Calculated properties

an O vacancy in amorphous InGaZnO4 of low density (5.53 g/cm³), mean over sites; HSE06 + transition-state theory with r2SCAN prefactors (remark: a learned potential made the glass; not checked against measurements); log10(rate/s⁻¹) at T = 100 °C, vacancy migration by the lowest-barrier single hop, charge +2: 3.7; log10(rate/s⁻¹) at T = 250 °C, vacancy migration by the lowest-barrier single hop, charge +2: 6.3; log10(rate/s⁻¹) at T = 400 °C, vacancy migration by the lowest-barrier single hop, charge +2: 7.8